formula  space group  theory  result
SrNiZn  C2/m  r²SCAN  PDOS(E_F) of strontium 4d orbitals per eV per atom of Sr 0.59; PDOS(E_F) of nickel 3d orbitals per eV per atom of Ni 0.58; PDOS(E_F) of zinc 3d orbitals per eV per atom of Zn 0.011
Ba2Rh5Ge4  Fmmm  r²SCAN  PDOS(E_F) of barium 5d orbitals per eV per atom of Ba 0.36; PDOS(E_F) of rhodium 4d orbitals per eV per atom of Rh 0.51; PDOS(E_F) of germanium 4s orbitals per eV per atom of Ge 0.064; PDOS(E_F) of germanium 4p orbitals per eV per atom of Ge 0.42
Sc₂Pt₂InGa₃  Cm, monoclinic  r²SCAN  PDOS(E_F) of scandium 3d orbitals per eV per atom of Sc 0.66; PDOS(E_F) of platinum 5d orbitals per eV per atom of Pt 0.16; PDOS(E_F) of indium 5s orbitals per eV per atom of In 0.019; PDOS(E_F) of indium 5p orbitals per eV per atom of In 0.22; PDOS(E_F) of gallium 4s orbitals per eV per atom of Ga 0.022; PDOS(E_F) of gallium 4p orbitals per eV per atom of Ga 0.23
Ba₃Cu₂Sb₄  C2/m, monoclinic  r2SCAN+rVV10  PDOS(E_F) of barium 5d orbitals per eV per atom of Ba 0.27; PDOS(E_F) of copper 3d orbitals per eV per atom of Cu 0.20; PDOS(E_F) of antimony 5s orbitals per eV per atom of Sb 0.019; PDOS(E_F) of antimony 5p orbitals per eV per atom of Sb 0.59
Ba4YMn3O12  R-3m  r2SCAN+U  PDOS(E_F) of barium 5d orbitals per eV per atom of Ba 0.050; PDOS(E_F) of yttrium 4d orbitals per eV per atom of Y 0.035; PDOS(E_F) of manganese 3d orbitals per eV per atom of Mn 0.42; PDOS(E_F) of oxygen 2p orbitals per eV per atom of O 0.77
BaNi₆Al₁₂  R3̄m, rhombohedral  r²SCAN  PDOS(E_F) of barium 5d orbitals per eV per atom of Ba 0.19; PDOS(E_F) of nickel 3d orbitals per eV per atom of Ni 0.25; PDOS(E_F) of aluminum 3p orbitals per eV per atom of Al 0.17
CaPt₂O₆  P3̄1m, trigonal  r²SCAN  PDOS(E_F) of calcium 3d orbitals per eV per atom of Ca 0.087; PDOS(E_F) of platinum 5d orbitals per eV per atom of Pt 1.05; PDOS(E_F) of oxygen 2p orbitals per eV per atom of O 0.55
La₂Ir₄Ga₃Sn  P4̄m2, tetragonal  r²SCAN  PDOS(E_F) of tin 5p orbitals per eV per atom of Sn 0.58